DFT results

| formula | symmetry | theory | theoretical energy band gap [eV] | measured |
|---|---|---|---|---|
| ordered Hf0.5Ti0.5O2 | No. 164 | HSE03 | 4.79 | Hf0.5Ti0.5O2 (orthorhombic, Pbcn): optical gap 3.42 eV (film, as deposited, indirect allowed transition, XPS Hf:Ti 0.48:0.52, optical absorption) |
| pyrite-type PtAs2 | - | HSE03 | 0.38 | band gap 0.55 eV |
| SnCl4 | No. 13 | HSE06@PBE | 3.76 | - |
| wurtzite SiC | - | DFT-HSE06 | 3.30 | band gap 3.2 eV (2H) |